DFT results

Within revPBE+D3(BJ), Sn₄S₆TeSe [Pm, #6] (remark: doubtful: it includes the strain energy of another functional's geometry) is found to have an alloy formation enthalpy from the P21/m parent compounds Sn₂S₃Se and Sn₂S₃Te of 3.327 meV/atom.